Crystal	Space group	System	Functional	Result
NaCl-type GaTe	-	+1% uniaxial deformation along [110]	PBEsol	density of states within about 0.2 eV of the Fermi energy 0.388 states/eV per atom; average Fermi velocity 11.71 10⁵ m/s; strain energy 0.260 meV atom⁻¹; uniaxial tensile stress (negative in compression) 0.463 GPa
NbMoSe4	Pm	-	r2SCAN+D3(BJ)	cell volume per atom 21 Å³/atom
Ba<sub>3</sub>IrO<sub>6</sub>	#12	-	SCAN	computed electronic band gap 0.0 eV
Cu6Hf2TaAs6	P-31m	-3% biaxial strain in the (11-20) plane	PBEsol	cell volume per atom 16 Å³/atom
Sr<sub>2</sub>Pt<sub>3</sub>AuGa<sub>4</sub>	#115	-	PBEsol	cell volume per atom 20 Å³/atom
IrB	#187	-	SCAN	density of states within about 0.2 eV of the Fermi energy 0.351 states/eV per atom; average Fermi velocity 5.276 10⁵ m/s
Nb2RuIrO8	Imm2	+1% biaxial strain in the (001) plane	r2SCAN	unit cell dimension a 6.855 Å; b-axis lattice constant 6.864 Å; c lattice constant 5.821 Å; density 7.361 g/cm^3; average nearest-neighbor distance 1.977 Å; minimum first-shell distance around Nb 1.918 Å
Li2Se2AsPS2	Pm	-	PBEsol	unit cell dimension a 3.784 Å; b-axis lattice constant 3.663 Å; c lattice constant 33.21 Å; density 3.704 g/cm^3; average nearest-neighbor distance 2.344 Å; conventional unit cell angle β 93.07 °